Simulation summary

TiNbV<sub>2</sub>N<sub>4</sub> (space group P4/mmm, #123), +1% (110) biaxial strain
functional: PBEsol+DMFT
theoretical electronic band gap: 0.00 eV

LiLuPtGe (space group F-43m, #216), in the unit cell of LiLuNiGe
functional: hybrid DFT (HSE06)
theoretical electronic band gap: 1.45 eV

RhPd (space group I41/amd), +3% uniaxial strain along [001]
functional: DFT (PBEsol)
theoretical electronic band gap: 0.00 eV

Ba2TcS4 (space group I4/mmm)
functional: hybrid DFT (HSE06)
theoretical electronic band gap: 0.00 eV

Tl<sub>2</sub>SnH<sub>5</sub>F (space group I4mm, #107)
functional: hybrid DFT (HSE06)
theoretical electronic band gap: 2.44 eV

CoNi<sub>2</sub>Cu<sub>2</sub>Al<sub>5</sub> (space group P4mm, #99)
functional: hybrid DFT (HSE06)
theoretical electronic band gap: 0.00 eV

Ba<sub>4</sub>PtNi (space group C2/m, #12), in the unit cell of Ba<sub>4</sub>PtPd
functional: hybrid DFT (HSE06)
theoretical electronic band gap: 0.00 eV

GeSc<sub>2</sub>Te<sub>4</sub> (space group I-4, #82), in the unit cell of GeIn<sub>2</sub>Te<sub>4</sub>
functional: WC
theoretical electronic band gap: 0.53 eV

GaB<sub>2</sub>N<sub>2</sub>As (space group Fmm2, #42)
functional: vdW-DF2
theoretical electronic band gap: 0.83 eV

altaite (lead(II) telluride)
functional: HISS
theoretical electronic band gap: 1.27 eV
observed: band gap 0.29 eV (NaCl type, at L)

C<sub>12</sub>H<sub>10</sub>Cl<sub>2</sub>HgN<sub>2</sub>O<sub>4</sub> (space group P-1, #2)
functional: DD-PBE0
theoretical electronic band gap: 5.22 eV

Ag<sub>6</sub>SeO<sub>6</sub> (space group R-3, #148), -1% (11-20) biaxial strain
functional: hybrid DFT (HSE06)
theoretical electronic band gap: 0.93 eV